Calculated properties

near-interface O interstitial in the m-HfO2(001)/a-SiO2 stack, 0.3 Å into the monoclinic HfO2 from interface 2, bonded to 2 O at charge +2, bonded to 2 Hf + 1 Si at charge -2
functional: r2SCAN meta-GGA
remark: one site in one model; shallow levels aren't counted; the defect moves or rebonds away from this site; its depth differs with its charge
favoured charge state with the Fermi level at the valence band edge of monoclinic HfO2: 1 e
most stable charge state with the Fermi level at the conduction-band minimum of monoclinic HfO2: -2 e